DFT results

With r²SCAN+D3(BJ), we obtain for Hf3SnSe2S6 [C2/m] a lattice constant a of 12.68 Å, a cell length b of 7.393 Å, a cell parameter along the c axis of 6.022 Å, a calculated density of 5.908 g/cc, an average nearest-neighbour interatomic distance of 2.565 Å and a β angle of the conventional unit cell of 90.62 °.
Calculations on SnGeC2Si8 [#8] with PET-OMat-S (machine-learned potential) yield a bulk modulus K of 89 GPa.
Calculations on PdTa2S4Se2 [#8] with PBE+D3(BJ) yield a formation energy per atom of -0.9 eV atom⁻¹.
With DFT-LDA, we obtain for the (100) face of CsMnP [#129] (slab thickness = 9.5 Å) a magnetic moment per atom of 0.6 μ_B/atom.
With r²SCAN+D3(BJ), we obtain for the (11-20) face of Al2CS [#160] (slab thickness = 10.4 Å) a CBM depth below vacuum of 3.7 eV.
Calculations on the (11-20) face of Ba2N [#166] (slab thickness = 11.8 Å) with r2SCAN meta-GGA yield a vacuum work function of 2.1 eV.
With SevenNet-0 (machine-learned potential), we obtain for TaVN2 [Amm2] a shear modulus (VRH average) of 114.0 GPa, a modulus of elasticity (Hill average) of 305.8 GPa, a max. Γ phonon freq. (computed cell) of 591.1 cm-1, a Poisson's ratio (Voigt–Reuss–Hill average) of 0.342, a polycrystalline longitudinal elastic wave velocity vl of 6.656 km/s and a transverse elastic wave velocity in the polycrystal of 3.264 km/s.
Calculations on the (010) face of CoFe [#65] (slab thickness = 11.9 Å) with DFT (PBEsol) yield an E_surf of 2.6 J m⁻².